Calculated properties

Within harmonic transition-state theory on RPBE//rev-vdW-DF2, the reaction Ti(N(CH3)2)2Cl2* → Ti(N(CH3)2)2Cl* + Cl* on Si-terminated C54-TiSi2(111) precovered with 8.8 Cl per nm² (1.36 nm² cell) (remark: the barrier may be too high, as the path starts above the reactants' lowest state; the saddle has no imaginary mode on a rigid slab; the surface itself rearranges; counts from the reactant's rearranged layer; the top may be too high, as its layer is in a higher form than the reactant's; the search may have missed a lower arrangement of the layer; may include a further rebuilding of the surface; may be too fast, as any rise to the separated fragments isn't counted) is found to have a log10 of the reaction probability per collision from the gas (300 °C, if the layer doesn't block it) of -39.8.
Within harmonic transition-state theory on rev-vdW-DF2, (CH3)2NNH2* → CH3N(CH2)NH2* + H* on Ru(0001) precovered with 2.9 PF3/nm² (1.02 nm² cell) (remark: this method missed its lab check on clean surfaces' barriers; any barrier to entering the layer is left out; may be too fast, as any rise to the separated fragments isn't counted) is found to have a log10 of the reaction probability per collision from the gas (300 °C, if the layer doesn't block it) of 0.0.